Calculated properties

Compound  Method  Interatomic distance R(Pt-Cl) of the newly created bond in the first product [Å]  BO_Mayer(Pt–Cl) of the new bond in product 1  Hirshfeld atomic charge of platinum in product 1 [e]  Si–C internuclear separation for the new bond in the second-listed product [Å]  Si-C Mayer BO (bond formed, product 2)  Partial atomic charge of silicon in the second product (Hirshfeld method) [e]
the gas-phase ligand exchange Pt(CH3)2(CO)2 + SiCl(CH3)3 → Pt(CH3)Cl(CO)2 + Si(CH3)4  ωB97X-D3(BJ)  2.30  0.77  0.30  1.88  1.12  0.39